Cu(320) surface (Fm-3m, #225), miscut from (110), without reconstruction / LDA on rescaled PBEsol geometries (remark: not checked against measurements) / electron work function 4.7 eV [measured: Cu (Fm-3m): work function = 4.8 eV (surface before alkali metal deposition)]
W (Im-3m, #229), (6 5 -1) facet, miscut from (110), without reconstruction / PBEsol (remark: not checked against measurements) / electron work function 4.8 eV
bare Ru(10-10) / r2SCAN on r2SCAN+rVV10 geometries / electron work function 4.7 eV
Mo (Im-3m), (3 2 -1) surface, unreconstructed, vicinal to (110) / r2SCAN+rVV10 on rescaled PBEsol geometries (remark: not checked against measurements) / electron work function 4.3 eV
CuAl(201) surface (C2/m, #12), outer planes as cut: AlCu/Al/Cu2/Cu at depths of 0.0/0.1/0.7/0.8 Å, axes: 12.1 × 4.1 × 6.9 Å / optB88-vdW//rev-vdW-DF2 (remark: not checked against measurements) / electron work function 4.5 eV
MoSi2, (5 4 -3) surface, C11b structure, unreconstructed, vicinal to (110) / RPBE on rescaled PBEsol geometries (remark: not checked against measurements) / electron work function 4.0 eV